Computed values

tetragonal Cs₂AuH₅ (space group I4mm, #107), -3% biaxial strain in (001), no Poisson relaxation; PBEsol+D4; computed band gap: 1.05 eV
monoclinic RuO₄ (space group C2/c, #15), uniaxial [100] strain of +1.5%; r2SCAN+D3(BJ); onset of strong absorption (10 per μm): 2.814 eV; reflectance at 589 nm: 22.98 %; refractive index at 589 nm: 2.842; extinction coefficient at 589 nm: 0.000; refractive index at 193 nm: 1.766; extinction coefficient at 193 nm: 1.452